DFT results

When LiSb3O4Br2 (Amm2) (-1% biaxial strain in the (100) plane) is calculated with HSE06, the a is 5.338 Å, the b is 5.283 Å, the length of lattice vector c is 12.26 Å, the ρ is 5.727 g/cm3, the average nearest-neighbor distance ⟨d_NN⟩ is 2.335 Å and the d_min(Br–first shell) is 3.259 Å.

We ran PBEsol on Fe-langasite Ba₃Fe₃Si₂TaO₁₄ (spins up-up-down) and found that its average nearest-neighbor distance ⟨d_NN⟩ is 1.870 Å.

When Hg2SnS2Te (P3m1) is calculated with SCAN (remark: doubtful: it includes the strain energy of another functional's geometry), the E_f is -0.09 eV atom⁻¹.

When rhombohedral V₅C₄N (R3̄m, #166) is calculated with PET-OMat-S (machine-learned potential), the incompressibility is 281 GPa.